First-principles data

Rb₄GaCl₅ (I4, no. 79) by r2SCAN+rVV10 shifted to the HSE06 gap => absorption threshold for vertical transitions at α = 1 μm⁻¹ 4.82 eV, computed absorption threshold measured from the band-gap energy 0.02 eV, absorption threshold for vertical transitions at α = 10 μm⁻¹ 4.82 eV, direct-transition absorption coefficient α(589 nm) 0.00 per μm, ideal PCE at 0.5 μm absorber thickness (direct transitions only) 0.0 %
Sr2UF8 (C2/m) by r2SCAN+U shifted to the HSE06 gap => absorption threshold for vertical transitions at α = 1 μm⁻¹ 4.80 eV, computed absorption threshold measured from the band-gap energy 1.06 eV, absorption threshold for vertical transitions at α = 10 μm⁻¹ 7.23 eV, direct-transition absorption coefficient α(589 nm) 0.00 per μm, ideal PCE at 0.5 μm absorber thickness (direct transitions only) 0.0 %
BaGa₂Se₄ (I422, no. 97) by r2SCAN+rVV10 shifted to the HSE06 gap => absorption threshold for vertical transitions at α = 1 μm⁻¹ 3.63 eV, computed absorption threshold measured from the band-gap energy 0.79 eV, absorption threshold for vertical transitions at α = 10 μm⁻¹ 3.90 eV, direct-transition absorption coefficient α(589 nm) 0.00 per μm, ideal PCE at 0.5 μm absorber thickness (direct transitions only) 0.8 %
BaMn2(PO4)2 (I41/acd) by r2SCAN+U shifted to the HSE06 gap => absorption threshold for vertical transitions at α = 1 μm⁻¹ 5.90 eV, computed absorption threshold measured from the band-gap energy 0.48 eV, absorption threshold for vertical transitions at α = 10 μm⁻¹ 7.16 eV, direct-transition absorption coefficient α(589 nm) 0.00 per μm, ideal PCE at 0.5 μm absorber thickness (direct transitions only) 0.0 %
K₄Be₃O₅ (C2/c, no. 15) by r2SCAN shifted to the HSE06 gap => absorption threshold for vertical transitions at α = 1 μm⁻¹ 5.10 eV, computed absorption threshold measured from the band-gap energy 0.23 eV, absorption threshold for vertical transitions at α = 10 μm⁻¹ 6.71 eV, direct-transition absorption coefficient α(589 nm) 0.00 per μm, ideal PCE at 0.5 μm absorber thickness (direct transitions only) 0.0 %
Ba₄ZnTiTa₂O₁₂ (P4/mmm, no. 123) by r2SCAN shifted to the HSE06 gap => absorption threshold for vertical transitions at α = 1 μm⁻¹ 3.87 eV, computed absorption threshold measured from the band-gap energy 1.03 eV, absorption threshold for vertical transitions at α = 10 μm⁻¹ 4.33 eV, direct-transition absorption coefficient α(589 nm) 0.00 per μm, ideal PCE at 0.5 μm absorber thickness (direct transitions only) 0.3 %
Cs₃NaHg₂Cl₈ (P3̄m1, no. 164) by r2SCAN+rVV10 shifted to the HSE06 gap => absorption threshold for vertical transitions at α = 1 μm⁻¹ 4.19 eV, computed absorption threshold measured from the band-gap energy 0.01 eV, absorption threshold for vertical transitions at α = 10 μm⁻¹ 4.70 eV, direct-transition absorption coefficient α(589 nm) 0.00 per μm, ideal PCE at 0.5 μm absorber thickness (direct transitions only) 0.0 %
α-CrF₄ by r2SCAN+U+rVV10 shifted to the HSE06 gap => absorption threshold for vertical transitions at α = 1 μm⁻¹ 3.51 eV, computed absorption threshold measured from the band-gap energy 0.02 eV, absorption threshold for vertical transitions at α = 10 μm⁻¹ 5.33 eV, direct-transition absorption coefficient α(589 nm) 0.00 per μm, ideal PCE at 0.5 μm absorber thickness (direct transitions only) 1.0 %
WO₂(SeO₃) (Cc, no. 9) by r2SCAN shifted to the HSE06 gap => absorption threshold for vertical transitions at α = 1 μm⁻¹ 3.71 eV, computed absorption threshold measured from the band-gap energy 0.03 eV, absorption threshold for vertical transitions at α = 10 μm⁻¹ 4.58 eV, direct-transition absorption coefficient α(589 nm) 0.00 per μm, ideal PCE at 0.5 μm absorber thickness (direct transitions only) 0.5 %
(H3O)Cl (R3m) by r2SCAN+rVV10 shifted to the HSE06 gap => absorption threshold for vertical transitions at α = 1 μm⁻¹ 6.91 eV, computed absorption threshold measured from the band-gap energy 0.09 eV, absorption threshold for vertical transitions at α = 10 μm⁻¹ 7.75 eV, direct-transition absorption coefficient α(589 nm) 0.00 per μm, ideal PCE at 0.5 μm absorber thickness (direct transitions only) 0.0 %
InO(OH) (Pmn2₁, no. 31) by r2SCAN shifted to the HSE06 gap => absorption threshold for vertical transitions at α = 1 μm⁻¹ 3.65 eV, computed absorption threshold measured from the band-gap energy 0.12 eV, absorption threshold for vertical transitions at α = 10 μm⁻¹ 4.84 eV, direct-transition absorption coefficient α(589 nm) 0.00 per μm, ideal PCE at 0.5 μm absorber thickness (direct transitions only) 0.7 %
CsTlHfF₆ (P312, no. 149) by r2SCAN shifted to the HSE06 gap => absorption threshold for vertical transitions at α = 1 μm⁻¹ 6.42 eV, computed absorption threshold measured from the band-gap energy 0.18 eV, absorption threshold for vertical transitions at α = 10 μm⁻¹ 6.43 eV, direct-transition absorption coefficient α(589 nm) 0.00 per μm, ideal PCE at 0.5 μm absorber thickness (direct transitions only) 0.0 %
CsLiTeBr₆ (P312, no. 149) by r2SCAN shifted to the HSE06 gap + SOC => absorption threshold for vertical transitions at α = 1 μm⁻¹ 2.99 eV, computed absorption threshold measured from the band-gap energy 0.04 eV, absorption threshold for vertical transitions at α = 10 μm⁻¹ 3.01 eV, direct-transition absorption coefficient α(589 nm) 0.00 per μm, ideal PCE at 0.5 μm absorber thickness (direct transitions only) 4.7 %
AlO(OH) (Cmc21) by r2SCAN+rVV10 shifted to the HSE06 gap => absorption threshold for vertical transitions at α = 1 μm⁻¹ 7.47 eV, computed absorption threshold measured from the band-gap energy 0.14 eV, absorption threshold for vertical transitions at α = 10 μm⁻¹ 8.72 eV, direct-transition absorption coefficient α(589 nm) 0.00 per μm, ideal PCE at 0.5 μm absorber thickness (direct transitions only) 0.0 %
rhombohedral NaAsF₆ (R3̄, no. 148) by r2SCAN shifted to the HSE06 gap => absorption threshold for vertical transitions at α = 1 μm⁻¹ 8.76 eV, computed absorption threshold measured from the band-gap energy 0.48 eV, absorption threshold for vertical transitions at α = 10 μm⁻¹ 9.06 eV, direct-transition absorption coefficient α(589 nm) 0.00 per μm, ideal PCE at 0.5 μm absorber thickness (direct transitions only) 0.0 %
Co₂(CO₃)Cl₂ (P2₁/m, no. 11) by r2SCAN+U+rVV10 shifted to the HSE06 gap => absorption threshold for vertical transitions at α = 1 μm⁻¹ 3.37 eV, computed absorption threshold measured from the band-gap energy 0.03 eV, absorption threshold for vertical transitions at α = 10 μm⁻¹ 4.64 eV, direct-transition absorption coefficient α(589 nm) 0.00 per μm, ideal PCE at 0.5 μm absorber thickness (direct transitions only) 1.5 %
FrK₄Br₅ (Immm, no. 71) by r2SCAN+rVV10 shifted to the HSE06 gap => absorption threshold for vertical transitions at α = 1 μm⁻¹ 5.41 eV, computed absorption threshold measured from the band-gap energy 0.17 eV, absorption threshold for vertical transitions at α = 10 μm⁻¹ 6.28 eV, direct-transition absorption coefficient α(589 nm) 0.00 per μm, ideal PCE at 0.5 μm absorber thickness (direct transitions only) 0.0 %
C₁₄H₁₁Cl₂N (P2₁, no. 4) by r2SCAN+rVV10 shifted to the HSE06 gap => absorption threshold for vertical transitions at α = 1 μm⁻¹ 3.06 eV, computed absorption threshold measured from the band-gap energy 0.00 eV, absorption threshold for vertical transitions at α = 10 μm⁻¹ 3.06 eV, direct-transition absorption coefficient α(589 nm) 0.00 per μm, ideal PCE at 0.5 μm absorber thickness (direct transitions only) 4.0 %
SrSc₂O₄ (Cmcm, no. 63) by r2SCAN shifted to the HSE06 gap => absorption threshold for vertical transitions at α = 1 μm⁻¹ 5.15 eV, computed absorption threshold measured from the band-gap energy 0.69 eV, absorption threshold for vertical transitions at α = 10 μm⁻¹ 5.88 eV, direct-transition absorption coefficient α(589 nm) 0.00 per μm, ideal PCE at 0.5 μm absorber thickness (direct transitions only) 0.0 %
LiTlUBr₆ (P3̄1c, no. 163) by r2SCAN+U shifted to the HSE06 gap => absorption threshold for vertical transitions at α = 1 μm⁻¹ 2.96 eV, computed absorption threshold measured from the band-gap energy 0.19 eV, absorption threshold for vertical transitions at α = 10 μm⁻¹ 4.55 eV, direct-transition absorption coefficient α(589 nm) 0.00 per μm, ideal PCE at 0.5 μm absorber thickness (direct transitions only) 3.3 %
CdZnGa4S8 (P-4) by r2SCAN shifted to the HSE06 gap => absorption threshold for vertical transitions at α = 1 μm⁻¹ 3.42 eV, computed absorption threshold measured from the band-gap energy 0.02 eV, absorption threshold for vertical transitions at α = 10 μm⁻¹ 4.25 eV, direct-transition absorption coefficient α(589 nm) 0.00 per μm, ideal PCE at 0.5 μm absorber thickness (direct transitions only) 1.5 %
SrVH₂O (I4/mcm, no. 140) by r2SCAN shifted to the HSE06 gap => absorption threshold for vertical transitions at α = 1 μm⁻¹ 3.15 eV, computed absorption threshold measured from the band-gap energy 0.28 eV, absorption threshold for vertical transitions at α = 10 μm⁻¹ 3.31 eV, direct-transition absorption coefficient α(589 nm) 0.00 per μm, ideal PCE at 0.5 μm absorber thickness (direct transitions only) 2.8 %
Cs₂KTiF₆ (Immm, no. 71) by r2SCAN+U shifted to the HSE06 gap => absorption threshold for vertical transitions at α = 1 μm⁻¹ 7.45 eV, computed absorption threshold measured from the band-gap energy 4.19 eV, absorption threshold for vertical transitions at α = 10 μm⁻¹ 8.25 eV, direct-transition absorption coefficient α(589 nm) 0.00 per μm, ideal PCE at 0.5 μm absorber thickness (direct transitions only) 0.2 %
Cs2ZnCoO4 (Fddd) by r2SCAN+U shifted to the HSE06 gap => absorption threshold for vertical transitions at α = 1 μm⁻¹ 3.06 eV, computed absorption threshold measured from the band-gap energy 0.07 eV, absorption threshold for vertical transitions at α = 10 μm⁻¹ 3.39 eV, direct-transition absorption coefficient α(589 nm) 0.00 per μm, ideal PCE at 0.5 μm absorber thickness (direct transitions only) 3.6 %
C₆H₈Li₂O₁₀S₂ (P1̄, no. 2) by r2SCAN+rVV10 shifted to the HSE06 gap => absorption threshold for vertical transitions at α = 1 μm⁻¹ 5.10 eV, computed absorption threshold measured from the band-gap energy 0.00 eV, absorption threshold for vertical transitions at α = 10 μm⁻¹ 5.11 eV, direct-transition absorption coefficient α(589 nm) 0.00 per μm, ideal PCE at 0.5 μm absorber thickness (direct transitions only) 0.0 %
Sr₂Mn₂SnO₈ (C2/m, no. 12) by r2SCAN+U shifted to the HSE06 gap => absorption threshold for vertical transitions at α = 1 μm⁻¹ 3.70 eV, computed absorption threshold measured from the band-gap energy 0.36 eV, absorption threshold for vertical transitions at α = 10 μm⁻¹ 4.11 eV, direct-transition absorption coefficient α(589 nm) 0.00 per μm, ideal PCE at 0.5 μm absorber thickness (direct transitions only) 0.9 %
RbCeSe₂ (P6₃/mmc, no. 194) by r2SCAN+rVV10 shifted to the HSE06 gap => absorption threshold for vertical transitions at α = 1 μm⁻¹ 3.11 eV, computed absorption threshold measured from the band-gap energy 0.03 eV, absorption threshold for vertical transitions at α = 10 μm⁻¹ 5.00 eV, direct-transition absorption coefficient α(589 nm) 0.00 per μm, ideal PCE at 0.5 μm absorber thickness (direct transitions only) 2.6 %
VF₃ (C2/c, no. 15) by r2SCAN+U shifted to the HSE06 gap => absorption threshold for vertical transitions at α = 1 μm⁻¹ 3.02 eV, computed absorption threshold measured from the band-gap energy 0.13 eV, absorption threshold for vertical transitions at α = 10 μm⁻¹ 3.14 eV, direct-transition absorption coefficient α(589 nm) 0.00 per μm, ideal PCE at 0.5 μm absorber thickness (direct transitions only) 4.4 %
Gd₂O₂(SeO₄) (I4̄2m, no. 121) by r2SCAN shifted to the HSE06 gap => absorption threshold for vertical transitions at α = 1 μm⁻¹ 5.78 eV, computed absorption threshold measured from the band-gap energy 0.22 eV, absorption threshold for vertical transitions at α = 10 μm⁻¹ 6.27 eV, direct-transition absorption coefficient α(589 nm) 0.00 per μm, ideal PCE at 0.5 μm absorber thickness (direct transitions only) 0.0 %
C₁₀H₁₀Cl₆N₂O₂U (P1̄, no. 2) by r2SCAN shifted to the HSE06 gap + SOC => absorption threshold for vertical transitions at α = 1 μm⁻¹ 4.38 eV, computed absorption threshold measured from the band-gap energy 0.29 eV, absorption threshold for vertical transitions at α = 10 μm⁻¹ 4.59 eV, direct-transition absorption coefficient α(589 nm) 0.00 per μm, ideal PCE at 0.5 μm absorber thickness (direct transitions only) 0.0 %
LaNb₃O₉ (C2, no. 5) by r2SCAN shifted to the HSE06 gap => absorption threshold for vertical transitions at α = 1 μm⁻¹ 4.04 eV, computed absorption threshold measured from the band-gap energy 0.50 eV, absorption threshold for vertical transitions at α = 10 μm⁻¹ 4.58 eV, direct-transition absorption coefficient α(589 nm) 0.00 per μm, ideal PCE at 0.5 μm absorber thickness (direct transitions only) 0.2 %
KCrSn2Cl8 (P-1) by r2SCAN+U+rVV10 shifted to the HSE06 gap => absorption threshold for vertical transitions at α = 1 μm⁻¹ 3.18 eV, computed absorption threshold measured from the band-gap energy 0.21 eV, absorption threshold for vertical transitions at α = 10 μm⁻¹ 4.40 eV, direct-transition absorption coefficient α(589 nm) 0.00 per μm, ideal PCE at 0.5 μm absorber thickness (direct transitions only) 3.1 %